DFT results

HSE gives Li3TeF [Pm-3m, no. 221] a cell volume per atom of 14.7 Å3/atom.

r²SCAN gives SrCa2LaIr [Cmcm, no. 63] a cell volume per atom of 39.5 Å3/atom.

GGA-PBEsol predicts that Sr2LaBiAlO4 [P4/nmm, no. 129] has a cell volume per atom of 17.5 Å3/atom.

r²SCAN gives ZrNbC2 [P63/mmc, no. 194] a cell volume per atom of 12.1 Å3/atom.

r²SCANh predicts that RaLaGaTiO6 [R3] has a cell volume per atom of 12.5 Å3/atom.

r²SCAN gives Nb5MoGa2 [P-4m2, no. 115] a cell volume per atom of 16.8 Å3/atom.

r²SCAN predicts that Sc7O8 [Fm-3m] has a cell volume per atom of 11.4 Å3/atom.

r²SCAN+rVV10 gives LuMg2N2 [P-3m1] a cell volume per atom of 14.7 Å3/atom.

r²SCAN predicts that Li2HfNbIrPtGa2 [R3m, no. 160] has a cell volume per atom of 14.9 Å3/atom.

r²SCAN predicts that WRe3C2 [P3m1] has a cell volume per atom of 11.7 Å3/atom.

r²SCAN+rVV10 gives Os4Te3Se2S3 [R3, no. 146] a cell volume per atom of 18.2 Å3/atom.

r²SCAN gives Rb3ReO5 [P21/c, no. 14] a cell volume per atom of 22.1 Å3/atom.

r²SCAN predicts that Na6BaSn2O6 [R-3, no. 148] has a cell volume per atom of 16.3 Å3/atom.

r²SCAN gives AlSnNbO6 [P42nm, no. 102] a cell volume per atom of 10.9 Å3/atom.

r²SCAN predicts that YNb2N4 [Cmcm] has a cell volume per atom of 11.7 Å3/atom.

r²SCAN0 gives HoSnF7 [P21, no. 4] a cell volume per atom of 14.5 Å3/atom.

rev-vdW-DF2 predicts that Sr2Te5F2 [Cmcm] has a cell volume per atom of 28.5 Å3/atom.

HSE06+D3 predicts that GaSnS3 [P-3m1, no. 164] has a cell volume per atom of 21.4 Å3/atom.

r²SCAN gives ordered Ga0.75Al0.25P [I-42m, no. 121] a cell volume per atom of 20.3 Å3/atom.

r²SCAN gives DyLuNi3P3O [P4/nmm, no. 129] a cell volume per atom of 13.9 Å3/atom.

r²SCAN gives Sc2VC2N [P63/mmc, no. 194] a cell volume per atom of 10.9 Å3/atom.

r²SCAN gives Ag2NiO3 [Cm, no. 8] a cell volume per atom of 11.9 Å3/atom.

HSE predicts that ZnBe2N2 [P-3m1, no. 164] has a cell volume per atom of 7.6 Å3/atom.

r²SCAN gives TiTc3 [Fm-3m, no. 225] a cell volume per atom of 14.5 Å3/atom.